Calculated properties

Calculations on Cr on Ga's site in wurtzite GaN in P63mc (charge +1, spin 1, about C3v symmetry, nucleus: N with 1 Cr at 1.88 Å and 3 Ga at 1.99 Å, 1.88 Å from the atom with the most spin, mean of 4 alike) with PBEsol on HSE06 geometries yield a ¹⁴N isotropic hyperfine coupling constant of -3.42 MHz, a nitrogen-14 anisotropic hyperfine parameter (A∥ − a)/2 of -0.72 MHz, a CQ(¹⁴N) of 0.09 MHz and a net unpaired spin inside the atomic Voronoi polyhedron of 0.002 electrons. Calculations on a magnesium dopant on a silicon site neighboring an oxygen dopant on a nitrogen site in β-Si3N4 (charge +1, spin 1, on the N site with 3 Si at a mean 1.74 Å, about C1 symmetry, nucleus: N with 3 Si at 1.74 to 1.77 Å, 2.84 Å from the atom with the most spin) with PBEsol on HSE06 geometries yield a ¹⁴N isotropic hyperfine coupling constant of 2.61 MHz, a nitrogen-14 anisotropic hyperfine parameter (A∥ − a)/2 of 3.19 MHz, a CQ(¹⁴N) of -1.08 MHz and a net unpaired spin inside the atomic Voronoi polyhedron of 0.121 electrons.